Simulation summary

rev-vdW-DF2 gives cyclo[CH(O)CH2CHCHCHCH2CH2CH]* on Cu(111) a d_min(O–Cu), adsorbate O to surface Cu of 1.99 Å, a d_min(C–Cu), adsorbate C to surface Cu of 2.03 Å, an intra-adsorbate O–C bond length of 1.43 Å and a largest C-C bond length inside the adsorbate of 1.54 Å.